crystal & space group & case & functional & remark & result \\
\hline
MnTiCl$_6$ & - & nanosheet & DFT-r2SCAN & - & valence band maximum below the vacuum level 6.76 eV \\
HgZnS2 & R3m & at 2 GPa & DFT-PBE & without LO-TO splitting & maximum zone-center phonon frequency (no LO-TO splitting) 321 cm-1 \\